{"formula": "Pt3Zn3Al2", "sg": "Pm", "case": "neutral Pt-on-Al antisite (13-fold site), 32-atom cell", "xc": "AM05", "electronic density of states near the Fermi level (within about 0.4 eV) [states/eV per atom]": 0.314}
{"formula": "intermetallic Sr2Ca2InBi", "sg": "Pmm2", "xc": "SCAN", "remark": "doubtful: it includes the strain energy of another functional's geometry", "energy relative to the composition-weighted average of Ca4InBi and Sr4InBi in their P4mm forms [meV atom⁻¹]": -0.001}